Calculated properties

AuRa₂O₃, slab model of the (001) surface, about 13 Å thick (on the ordered crystal's own axes), with Ca for the outermost Ra by HSE06 → workfunction 2.9 eV
Pt₂La₃Ge₄ [C2/m], (010) facet, 8.7 Å film by HSE06 (remark: doubtful: it includes the strain energy of another functional's geometry) → specific surface energy 1.2 J m-2